Simulation summary

crystal & system & theory & remark & result \\
\hline
amorphous In-Zn mixed oxide with a molar In-to-Zn ratio of 1:5 & O atom (of those within 4 Å) whose 1s level changes most at interstitial H (charge -1) & r2SCAN & such values missed their lab check; a learned potential made the glass; some sites aren't minima in HSE06; some sites include a lasting rearrangement of the glass; most sites probably have a lower form & size of the quadrupole coupling C_Q of ¹⁷O, mean over the 7 sites where it's bonded to 4 Zn 2.62 MHz \\
amorphous In-Ga-Zn oxide (In:Ga:Zn = 2:1:2) & hydroxyl's O at interstitial H (charge +1) & LAK on r2SCAN geometries & such values missed their lab check; a learned potential made the glass; some sites aren't minima in HSE06; some sites include a lasting rearrangement of the glass & site-averaged magnitude of C_Q for ¹⁷O (28 sites) 5.36 MHz; minimum magnitude of the ¹⁷O quadrupolar coupling constant C_Q over 28 sites 3.11 MHz; unsigned ¹⁷O QCC (C_Q), max. over 28 sites 7.16 MHz; ¹⁷O C_Q magnitude std. dev. (1σ, 28 sites) 1.03 MHz; size of the quadrupole coupling C_Q of ¹⁷O, mean over the 4 sites where it's bonded to 2 In 6.02 MHz; average magnitude of C_Q = e²qQ/h for ¹⁷O over the 3 sites with a bonding environment of 2 In and 1 Ga 4.06 MHz \\
amorphous In-Ga-Zn-O (In:Ga:Zn = 4:2:3) & O atom (of those within 4 Å) whose 1s level changes most at an O vacancy (charge 0) & r2SCAN & such values missed their lab check; a learned potential made the glass; some sites may ionize in a larger cell; some sites include a lasting rearrangement of the glass & mean magnitude of the nuclear quadrupole coupling constant C_Q of ¹⁷O over the 4 sites bonded to 1 In, 1 Ga and 1 Zn 4.19 MHz \\
amorphous In-Ga mixed oxide with a molar In-to-Ga ratio of 1:2 & O atom (of those within 4 Å) whose 1s level changes most at an O vacancy (charge 0) & HSE06 on r2SCAN geometries & such values missed their lab check; a learned potential made the glass; some sites may ionize in a larger cell; some sites include a lasting rearrangement of the glass & site-averaged magnitude of C_Q for ¹⁷O (33 sites) 4.85 MHz; minimum magnitude of the ¹⁷O quadrupolar coupling constant C_Q over 33 sites 1.84 MHz; unsigned ¹⁷O QCC (C_Q), max. over 33 sites 7.74 MHz; ¹⁷O C_Q magnitude std. dev. (1σ, 33 sites) 1.35 MHz; size of the quadrupole coupling C_Q of ¹⁷O, mean over the 4 sites where it's bonded to 3 Ga 5.71 MHz; average magnitude of C_Q = e²qQ/h for ¹⁷O over the 9 sites with a bonding environment of 2 In and 1 Ga 4.70 MHz \\